Task: estimate the r2SCAN on HSE06 geometries result for Hf-site W neighboring an O vacancy in monoclinic hafnia (charge +2, spin 1, on the O site with 3 Hf at a mean 2.08 Å, about C1 symmetry, nucleus: O with 1 W at 2.00 Å and 2 Hf at 2.12 to 2.14 Å, 2.0 Å from the atom with the most spin).
Answer: Voronoi spin population of the atom 0.104 electrons

Task: estimate the r2SCAN on HSE06 geometries result for Si-site Sc neighboring Si-site vanadium in 4H-silicon carbide (4H polytype, charge +1, spin 1/2, on the quasi-cubic site of Si and the quasi-cubic site of Si, about C1 symmetry, nucleus: C with 4 Si at 1.88 to 1.90 Å, 2.81 Å from the atom with the most spin, the higher in isotropic coupling's size of 2 such).
Answer: Voronoi spin population of the atom 0.076 electrons